Within rev-vdW-DF2//r2SCAN+rVV10, the reaction O-H* + Hf(NO3)4 → O-Hf(NO3)3* + HNO3 at a full inhibitor layer of (dimethylamino)trimethylsilane (bound by SiMe3(NMe2) + H* → SiC3H9* + C2H7N; 2.5 per nm²) on a-HfO2 (6.7 OH/nm²) (1.19 nm² periodic slab model) (remark: not checked against measurements; one patch of a glass that a learned potential made) is found to have an E(separated products) − E(separated reactants) of -0.38 eV.